Simulation summary

r2SCAN run on AgAu5Si [P4/mmm, no. 123] (remark: metallic, and in good metals electrons carry most of the heat) finished: κe (Wiedemann–Franz, 300 K) = 78 W/(m K), bulk-to-shear modulus ratio = 4.79, speed of longitudinal sound waves = 3.39 km s⁻¹, shear wave velocity = 1.37 km s⁻¹, average sound speed v_avg = 1.55 km s⁻¹, Debye temp. = 177 K, κL,min = 0.50 W/(m K)
r2SCAN run on SrHF [P4/nmm, no. 129] finished: H 1s PDOS per atom integrated over occupied states = 1.7, barycentre of the filled part of the H 1s band referenced to the valence band edge Ev = -1.31 eV, F 2p PDOS per atom integrated over occupied states = 5.8, barycentre of the filled part of the F 2p band referenced to the valence band edge Ev = -4.70 eV
r2SCAN run on CaYNi2Ge4 [Amm2, no. 38] finished: ρλ figure of merit along the worst transport axis = 27.6 ×10⁻¹⁶ Ω m²
r2SCAN run on LaRu2AsN [Cmcm, no. 63] finished: La 5d partial density of states at the Fermi level per eV per La atom = 0.24, La 4f partial density of states at the Fermi level per eV per La atom = 0.13, Ru 4d partial density of states at the Fermi level per eV per Ru atom = 0.74, As 4s partial density of states at the Fermi level per eV per As atom = 0.034, As 4p partial density of states at the Fermi level per eV per As atom = 0.13, N 2p partial density of states at the Fermi level per eV per N atom = 0.26